First-principles data

heterostructure of monolayer HfS2 on polar monolayer CuBiP2S6, √3×√3 supercell stacked on 1×1 with a 30° rotation, lattice mismatch taken up by the polar layer, whose dipole points away from the HfS2 on its side without Cu by HSE06-D3(BJ) on r2SCAN+rVV10 geometries (remark: not checked against measurements) => electrostatic potential jump across the slab, top minus bottom vacuum -0.303 V
amorphous ternary oxide containing gallium and zinc in a mole ratio of 1 to 1, Zn atom (neighbours O at 1.94, 1.95 and 2.13 Å; H at 1.64 Å; nearest metal Ga at 2.99 Å; 1.64 Å from the defect) at interstitial H (charge -1; as H on metal; nearest metals Zn at 1.6 Å, Zn at 1.6 Å, Ga at 2.7 Å, Ga at 3.0 Å and Ga at 3.4 Å) by r2SCAN ΔSCF (remark: not checked against measurements; a learned potential made the glass; usually not the lowest form at this charge; includes a lasting rearrangement of the glass; without the cell's charged background, about 0.2 eV higher per unit of positive charge) => ΔBE(Zn 2p) relative to the Zn mean in the defect-free film 0.24 eV
ZB indium(III) phosphide, oxygen interstitial, charge 0, C1 but nearly Cs symmetry, local vibrational mode: the 3rd highest of 5 found about its light atoms, mostly of atoms other than the defect's O by PBEsol at r2SCAN's lattice (remark: the defect has a further local mode, which wasn't calculated; may lie within the host's longitudinal optical band) => harmonic vibrational frequency (64-site supercell, single k-point) 351 cm^-1
bare Si0.5Ge0.5(100) slab with surface dimers buckled in a p(2 × 2) pattern, surface Ge atom (bonded to Si and 2 Ge, and to O of the adsorbate; 3.3 Å below the adsorbate-free surface's top heavy atom) beside reacted O2 (split into O (on Si) and O (on Ge and Si)), adsorbate coverage of 0.82 per nm² by HSE06 ΔSCF on r2SCAN+rVV10 geometries (remark: one random arrangement of the alloy; a 3p hole stands in for the 3d one; other products may be lower) => binding energy Eb of the germanium 3d5/2 level with respect to the vacuum level of the surface without adsorbates (calibrated to one measured line) 34.58 eV, germanium 3d5/2 core-electron binding energy shift (ΔCEBE) from the same level in the substrate 0.65 eV
amorphous SiO2 with a surface OH density of 4.1 nm⁻², reaction O-H* + SiH3(NsBu2) → O-SiH3* + HNsBu2 (first ligand exchange; NsBu2 = di-sec-butylamido), simulation box cross-sectional area: 1.45 nm2 by RPBE//r2SCAN+rVV10 (remark: r2SCAN+rVV10 missed its lab check on barriers; one patch of a glass that a learned potential made) => activation barrier, largest rise from a minimum to a saddle 0.27 eV, barrier height measured from the separated reactants 0.59 eV, backward barrier, taken as the largest minimum-to-saddle rise 0.56 eV, effective barrier with desorption included (largest climb from any state to a later one along the reaction path) 0.59 eV
diamond cubic silicon (#227), pair made of a tellurium substitutional and a tellurium substitutional, charge +1, spin 1/2, about C3v symmetry, nucleus: Te with 3 Si at 2.57 Å, part of the defect, 4.18 Å from the atom with the most spin by HSE06 hybrid DFT (remark: probably depends on the cell's size; the isotropic part lacks core polarization; in a test radical the isotropic part was over 25% off the all-electron value) => isotropic hyperfine constant a_iso of tellurium-125 -215 MHz, anisotropic ¹²⁵Te hyperfine constant b (A∥ = a + 2b) -9.45 MHz
bixbyite scandium(III) oxide, gallium–vacancy pair moving on the scandium sublattice, path: the lowest for long-range travel, charge -3 by r2SCAN meta-GGA (remark: not checked against measurements) => migration barrier 2.24 eV
B+La co-substituted rocksalt AlN (cation-site fractions: 8.33% B, 8.33% La), cell and ions relaxed to zero stress, single Al40B4La4N48 SQS cell by DFT (PBEsol) (remark: not checked against measurements) => lattice parameter a 4.206 Å